Computed values

monoclinic Rb2Al2BiAsH2 (Pm), m/n superlattice, m = 3, n = 3
functional: HSE06
calculated band gap Eg: 1.84 eV

trigonal LiYbAg2SbP (P3m1), m/n superlattice, m = 1, n = 1
functional: PET-OMat-S (machine-learned potential)
formation enthalpy: -0.54 eV per atom

tetragonal Ba4GeP (P4/mmm)
functional: r²SCAN
formation enthalpy: -0.82 eV per atom

monoclinic CaScCuSe3 (P21/m)
functional: SG4
directionally averaged hole effective mass (harmonic mean): 0.586 m_0